DFT results

Q: What does r2SCAN+rVV10 give for 6.25 cat.% Sc-doped tetragonal Hf0.5Zr0.5O2 (P42/nmc) with 1.56% compensating plus 1.56% uncompensated vacancies on the O sites (zero pressure, one Hf15Zr15Sc2O62 SQS)?
A: The average AIM (Bader) charge of Sc is 2.12 e, the average AIM (Bader) charge of Hf is 2.73 e, the average AIM (Bader) charge of Zr is 2.62 e and the average AIM (Bader) charge of O is -1.36 e.

Task: estimate the B3LYP-D4/C-PCM with no outer waters result for aqueous [CoF5(OH)]³⁻ (octahedral, quintet) (remark: a species may have a lower form).
Answer: d(O–H) of the most positively charged hydrogen 0.969 Å, zero-point energy (ZPE) 51.9 kJ mol⁻¹ and CN(Co) 6

Q: What does transition-state theory on rev-vdW-DF2//r2SCAN+rVV10 give for the reaction O-SiH2(NEt2)* → O-SiH2(NHEt)* + CH2=CH2 (alkene elimination; following O-H* + SiH2(NEt2)2 → O-SiH2(NEt2)* + HNEt2; the grafted Si is bonded to one O of the surface) on silanol-terminated SiO2(101) in the α-cristobalite structure, α_OH = 4.9 OH/nm² (single silanols only) (periodic surface cell, 1.63 nm²) (remark: not checked against measurements)?
A: The log10(k/s⁻¹) at 100 °C is -11.6, the log10(k/s⁻¹) at 200 °C is -6.4, the log10(k/s⁻¹) at 300 °C is -3.0 and the log10(k/s⁻¹) at 400 °C is -0.6.

Q: What does HSE06 ΔSCF on r2SCAN+rVV10 geometries give for a C atom (bonded to H and 2 C; one of 5 alike) of intact adsorbed aniline on amorphous HfO2 surface with F at an areal density of 6.7 atoms/nm² (coverage = 0.84/nm2) (remark: not checked against measurements; one small patch, and a learned potential made the glass; the surface is metastable, as it has a lower form)?
A: The core-level C 1s binding-energy shift (relative to C bonded to H and 2 C in gaseous aniline, 1.39 and 1.39 Å from its heavy neighbours) is 0.68 eV.

Q: What does HSE06 ΔSCF on r2SCAN geometries give for an O atom (neighbours Zn at 1.87 Å (which has 4 O), In at 2.16 Å (6 O), In at 2.25 Å (5 O), In at 2.26 Å (5 O); 2.75 Å from the defect) at an O vacancy (charge +2; the missing O was bonded to 3 In and 1 Zn; nearest metals In at 2.2 Å, In at 2.2 Å, In at 2.4 Å, Zn at 2.9 Å and In at 3.6 Å) in amorphous indium gallium zinc oxide with an atomic ratio of In:Ga:Zn = 2:1:1 (remark: not checked against measurements; a learned potential made the glass; includes a lasting rearrangement of the glass; without the cell's charged background, about 0.2 eV higher per unit of positive charge)?
A: The O 1s chemical shift in binding energy, referenced to the average of all O sites in the defect-free film is 0.63 eV.

Task: estimate the DD-r2SCAN result for a hydrogen interstitial defect (H_i) in 4H-carborundum (spin magnetic moments of 0 and 1 μB in charge states +1 and 0, respectively) (remark: one charge is never the lowest (negative U)).
Answer: ΔQ (+1/0) 1.69 amu^½ Å and largest shift in atomic position between the relaxed +1 and 0 charge states 1.20 Å

Q: What does ωB97M-V//PBE0-D3(BJ) give for the gas-phase reaction [CoBr2]2 → 2 CoBr2 (remark: not checked against measurements; spin-contaminated; a ground state's spin is unsure)?
A: The ΔH_diss(298 K) is 120.4 kJ mol⁻¹, the G(products) − G(reactants) at 298 K and 1 bar is 76 kJ mol⁻¹, the G(products) − G(reactants) at 500 K and 1 bar is 43 kJ mol⁻¹ and the G(products) − G(reactants) at 700 K and 1 bar is 9 kJ mol⁻¹.

Q: What does B2GP-PLYP-D3(BJ)//ωB97X-D3(BJ) give for the gas-phase dissociative electron attachment e⁻ + In(NH2)2 → In(NH2) + NH2⁻ (remark: not checked against measurements)?
A: The 0 K thermochemical threshold energy is 0.48 eV.

Q: What does PBE0-D3(BJ) give for the gas-phase reaction SnH3(SiH3) → SnH2(SiH3) + H?
A: The d(Sn-H) to the leaving ligand in the reactant is 1.709 Å, the total Mayer-Wiberg bond order to the leaving ligand is 0.96, the relaxed bond stiffness (inverse compliance) of the bond being cleaved is 217 N/m, the atoms-in-molecules (AIM) charge on the leaving ligand in the reactant is -0.34 e and the vertical bond dissociation energy, electronic energy only is 313 kJ mol⁻¹.

Task: estimate the HSE06 (relaxed in HSE06) result for an interstitial O2 molecule in a-InGaO with In:Ga = 2:1 (at a site next to a void, relaxing in charge state 0 to triplet O2 with one O–In bond of 2.62 Å and the other O not bonded to any metal) (remark: a learned potential made the glass; not checked against measurements, and a related check on crystals missed; one site in one model).
Answer: effective U of the defect 0.30 eV

Q: What does B2GP-PLYP-D3(BJ)//ωB97X-D3(BJ) give for dissociative electron attachment to gas-phase AuCl2 yielding AuCl⁻ + Cl (remark: not checked against measurements)?
A: The 0 K thermochemical threshold energy is 0.32 eV.

Task: estimate the ωB97M(2)//PBE0-D3(BJ) result for the gas-phase reaction InCl2(NHiPr) → InCl2(NH2) + propene (remark: not checked against measurements).
Answer: ΔH_rxn at 298 K 69.8 kJ mol⁻¹

Q: What does PBEsol + Boltzmann transport with a constant mean free path give for HgHf2 (I4/mmm, No. 139) (at the r2SCAN equilibrium geometry) (remark: the same calculation in r2SCAN missed its lab check; the lattice has imaginary phonons at 295 K in one or more functionals; the mean Hall coefficient's sign depends on the scattering that is assumed)?
A: The weak-field ordinary Hall coefficient at 295 K with the magnetic field along the a axis is 0.841 ×10⁻¹⁰ m³/C, the ordinary part of the weak-field Hall coefficient at 295 K for H//c (R_H < 0 if electron-like) is -1.00 ×10⁻¹⁰ m³/C and the orientationally averaged weak-field ordinary Hall coefficient at 295 K is 0.227 ×10⁻¹⁰ m³/C.

Q: What does binary-encounter-Bethe (BEB) theory on Hartree-Fock orbitals with an ωB97M-V threshold give for gaseous Sb(SiMe3)3 (name: tris(trimethylsilyl)antimony) (remark: not checked against measurements)?
A: The total electron ionization (EI) cross-section maximum is 40.9 Å² and the energy of the electron-impact ionisation cross-section maximum is 66 eV.

Q: What does r2SCAN on r2SCAN+rVV10 geometries give for the 180° domain wall on (10-10) in wurtzite Al0.741Mg0.130Ti0.130N (the zigzag inversion boundary IDB*, one random arrangement of 216 sites) (remark: not checked against measurements)?
A: The domain wall energy density is 182 mJ/m² and the average Peierls-type barrier for one-step motion of a flat domain wall is 368 mJ/m².

Task: estimate the rev-vdW-DF2 result for the reaction SiCl3OCH(CH3)2* → CH3CH(CH3)O* + SiCl3* on Si-terminated C54-TiSi2(111) (remark: not checked against measurements).
Answer: ΔE_rxn (species adsorbed separately) -0.43 eV